r²SCAN+rVV10 predicts that AlN (wurtzite), Mg content 16.7% and Zr content 16.7% of cation sites ((0001) film, εxx = εyy = -2%, single SQS cell (Al32Mg8Zr8N48)) has an effective coordination number of aluminum of 3.9, an average bond length lav of Al of 1.888 Å, an effective coordination number of magnesium of 3.9, an average bond length lav of Mg of 2.043 Å, an effective coordination number of zirconium of 3.9 and an average bond length lav of Zr of 2.048 Å.
r²SCAN+rVV10 predicts that layered hexagonal (held flat) AlN with Ca on 8.33% of the cation sites and Zr on 8.33% of the cation sites (stress-free, one quasi-random Al40Ca4Zr4N48 cell) has an effective coordination number of aluminum of 4.4, an average bond length lav of Al of 1.959 Å, an effective coordination number of calcium of 4.9, an average bond length lav of Ca of 2.224 Å, an effective coordination number of zirconium of 4.8 and an average bond length lav of Zr of 2.101 Å.
r²SCAN+rVV10 gives nonpolar layered hexagonal Al0.75Sc0.25N in which the layers are held flat, magnesium substitutes for 6.25% of the cations and 2.08% of the nitrogen sites are left empty to compensate (stress-free, Al33Sc12Mg3N47 SQS supercell, one configuration) an effective coordination number of aluminum of 4.5, an average bond length lav of Al of 1.966 Å, an effective coordination number of scandium of 4.7, an average bond length lav of Sc of 2.103 Å, an effective coordination number of magnesium of 4.2 and an average bond length lav of Mg of 2.050 Å.
r²SCAN+rVV10 gives AlN, layered hexagonal, buckling suppressed by constraint, Sc dopant on 50% of cation sites (epitaxially strained to the (0001) plane of the wurtzite phase at -1% biaxial strain, single Al24Sc24N48 SQS) an effective coordination number of aluminum of 3.7, an average bond length lav of Al of 1.889 Å, an effective coordination number of scandium of 4.5, an average bond length lav of Sc of 2.069 Å, an effective coordination number of nitrogen of 3.9 and an average bond length lav of N of 1.967 Å.
r²SCAN+rVV10 predicts that rock-salt Al0.75Sc0.25N doped with 8.33 at.% B (cation basis) (stress-free, Al32Sc12B4N48 SQS supercell, one configuration) has an effective coordination number of aluminum of 5.6, an average bond length lav of Al of 2.040 Å, an effective coordination number of scandium of 5.8, an average bond length lav of Sc of 2.161 Å, an effective coordination number of boron of 3.0 and an average bond length lav of B of 1.498 Å.
r²SCAN+rVV10 predicts that rock salt AlN with Ca on 8.33% of the cation sites and Hf on 8.33% of the cation sites (stress-free, one quasi-random Al40Ca4Hf4N48 cell) has an effective coordination number of aluminum of 5.7, an average bond length lav of Al of 2.049 Å, an effective coordination number of hafnium of 5.8, an average bond length lav of Hf of 2.140 Å, an effective coordination number of calcium of 5.9 and an average bond length lav of Ca of 2.245 Å.
r²SCAN+rVV10 gives cubic zinc-blende AlN with 6.25% of the cations substituted by Zn and 2.08% by W (stress-free, Al44Zn3WN48 SQS supercell, one configuration) an effective coordination number of aluminum of 4.0, an average bond length lav of Al of 1.890 Å, an effective coordination number of zinc of 3.8, an average bond length lav of Zn of 2.012 Å, an effective coordination number of tungsten of 4.0 and an average bond length lav of W of 1.865 Å.
r²SCAN+rVV10 predicts that wurtzite AlN alloyed with B at 12.5% of the cation sites (stress-free, Al42B6N48 SQS supercell, one configuration) has an effective coordination number of aluminum of 4.0, an average bond length lav of Al of 1.879 Å, an effective coordination number of boron of 3.9, an average bond length lav of B of 1.657 Å, an effective coordination number of nitrogen of 3.7 and an average bond length lav of N of 1.833 Å.